DFT results

* MgNbPBr in Pmm2, #25: DFT (PBE) (remark: doubtful: it includes the strain energy of another functional's geometry) ΔE_f -0.09 eV/atom
* Mo₆O in P3̄1m, #162: DFT (PBEsol) ΔE_f -0.09 eV/atom
* AlWCO in P3m1, #156: DFT (r2SCAN) (remark: doubtful: it includes the strain energy of another functional's geometry) ΔE_f -0.79 eV/atom
* GeSi4C5 in I-4m2: DFT (r2SCAN) ΔE_f -0.22 eV/atom
* AgAsO₂ in P4mm, #99: PBE+D3(BJ) ΔE_f -0.39 eV/atom
* CsAsF₆ in R3̄, #148: DFT (PBEsol) ΔE_f -2.48 eV/atom
* SnSi₂Ge₃ in P3m1, #156: DFT (r2SCAN) ΔE_f 0.08 eV/atom
* ordered InP₀.₆As₀.₄ in R3m, #160: DFT (PBEsol) ΔE_f -0.19 eV/atom